orthorhombic PtGe, r²SCAN geometry, b < a < c setting
functional: HSE06 + Boltzmann transport with a constant mean free path
remark: the same calculation in r2SCAN missed its lab check; the mean Hall coefficient's sign depends on the scattering that is assumed
ordinary weak-field Hall coefficient at 295 K (negative if electron-like) (field along a): 0.200 ×10⁻¹⁰ m³/C
ordinary weak-field Hall coefficient at 295 K (negative if electron-like) (field along b): -3.44 ×10⁻¹⁰ m³/C
ordinary weak-field Hall coefficient at 295 K (negative if electron-like) (field along c): 0.139 ×10⁻¹⁰ m³/C
ordinary weak-field Hall coefficient at 295 K (negative if electron-like) (averaged over directions): -1.03 ×10⁻¹⁰ m³/C

Hf2NiP [P21/m], r2SCAN structure, axes b < a < c
functional: r²SCAN + Boltzmann transport with a constant relaxation time
remark: this method missed its lab check on Hall coefficients for a constant mean free path; a component's sign depends on the scattering that is assumed; so anisotropic that a polycrystal's value can lie far from the mean
ordinary weak-field Hall coefficient at 295 K (negative if electron-like) (averaged over directions): 3.39 ×10⁻¹⁰ m³/C

SnTa3S6 [P63/mcm], r2SCAN structure
functional: HSE06 + Boltzmann transport with a constant mean free path
remark: the same calculation in r2SCAN missed its lab check; so anisotropic that a polycrystal's value can lie far from the mean
ordinary weak-field Hall coefficient at 295 K (negative if electron-like) (field along a): 10.4 ×10⁻¹⁰ m³/C
ordinary weak-field Hall coefficient at 295 K (negative if electron-like) (field along c): 15.8 ×10⁻¹⁰ m³/C
ordinary weak-field Hall coefficient at 295 K (negative if electron-like) (averaged over directions): 12.2 ×10⁻¹⁰ m³/C

LiCu2Si [Fm-3m]
functional: PBEsol + Boltzmann transport with electron-phonon scattering
remark: the same calculation in r2SCAN missed its lab check on Hall coefficients for a constant mean free path
ordinary weak-field Hall coefficient at 295 K (negative if electron-like): 1.44 ×10⁻¹⁰ m³/C
phonon-limited Hall mobility at 295 K: 28 cm²/(V s)

TlNa [Cmcm], r2SCAN-relaxed structure, c < b < a
functional: PBEsol + Boltzmann transport with a constant relaxation time
remark: the same calculation in r2SCAN missed its lab check on Hall coefficients for a constant mean free path; a component's sign depends on the scattering that is assumed; so anisotropic that a polycrystal's value can lie far from the mean
ordinary weak-field Hall coefficient at 295 K (negative if electron-like) (field along a): -1.15 ×10⁻¹⁰ m³/C
ordinary weak-field Hall coefficient at 295 K (negative if electron-like) (field along b): -4.89 ×10⁻¹⁰ m³/C
ordinary weak-field Hall coefficient at 295 K (negative if electron-like) (field along c): -0.551 ×10⁻¹⁰ m³/C
ordinary weak-field Hall coefficient at 295 K (negative if electron-like) (averaged over directions): -2.20 ×10⁻¹⁰ m³/C

PdAsS [P213], r2SCAN structure
functional: HSE06 + Boltzmann transport with a constant mean free path
remark: the same calculation in r2SCAN missed its lab check; the mean Hall coefficient's sign depends on the scattering that is assumed
ordinary weak-field Hall coefficient at 295 K (negative if electron-like): 6.14 ×10⁻¹⁰ m³/C

C15 Rh2Lu, structure optimized with r2SCAN
functional: PBEsol + Boltzmann transport with a constant mean free path
remark: the same calculation in r2SCAN missed its lab check
ordinary weak-field Hall coefficient at 295 K (negative if electron-like): 1.85 ×10⁻¹⁰ m³/C

Heusler SnPd2Y, structure optimized with r2SCAN
functional: PBEsol + Boltzmann transport with a constant mean free path
remark: the same calculation in r2SCAN missed its lab check; the lattice has imaginary phonons at 295 K in one or more functionals
ordinary weak-field Hall coefficient at 295 K (negative if electron-like): 3.11 ×10⁻¹⁰ m³/C

InCu4Ca [F-43m], structure optimized with r2SCAN
functional: r²SCAN + Boltzmann transport with a constant mean free path
remark: this method missed its lab check; the mean Hall coefficient's sign depends on the scattering that is assumed
ordinary weak-field Hall coefficient at 295 K (negative if electron-like): 0.052 ×10⁻¹⁰ m³/C

Sn3Zr5 [P63/mcm], structure optimized with r2SCAN
functional: r²SCAN + Boltzmann transport with a constant relaxation time
remark: this method missed its lab check on Hall coefficients for a constant mean free path; a component's sign depends on the scattering that is assumed
ordinary weak-field Hall coefficient at 295 K (negative if electron-like) (field along a): 1.21 ×10⁻¹⁰ m³/C
ordinary weak-field Hall coefficient at 295 K (negative if electron-like) (field along c): 15.6 ×10⁻¹⁰ m³/C
ordinary weak-field Hall coefficient at 295 K (negative if electron-like) (averaged over directions): 6.00 ×10⁻¹⁰ m³/C

HgPd5Se [P4/mmm], structure optimized with r2SCAN
functional: HSE06 + Boltzmann transport with a constant relaxation time
remark: the same calculation in r2SCAN missed its lab check on Hall coefficients for a constant mean free path; a component's sign depends on the scattering that is assumed
ordinary weak-field Hall coefficient at 295 K (negative if electron-like) (field along a): 7.51 ×10⁻¹⁰ m³/C
ordinary weak-field Hall coefficient at 295 K (negative if electron-like) (field along c): 1.06 ×10⁻¹⁰ m³/C
ordinary weak-field Hall coefficient at 295 K (negative if electron-like) (averaged over directions): 5.36 ×10⁻¹⁰ m³/C

ZrAuGa [P-6m2], r2SCAN structure
functional: LAK + Boltzmann transport with a constant relaxation time
remark: the same calculation in r2SCAN missed its lab check on Hall coefficients for a constant mean free path; the mean Hall coefficient's sign depends on the scattering that is assumed
ordinary weak-field Hall coefficient at 295 K (negative if electron-like) (field along a): 23.4 ×10⁻¹⁰ m³/C
ordinary weak-field Hall coefficient at 295 K (negative if electron-like) (field along c): 51.4 ×10⁻¹⁰ m³/C
ordinary weak-field Hall coefficient at 295 K (negative if electron-like) (averaged over directions): 32.7 ×10⁻¹⁰ m³/C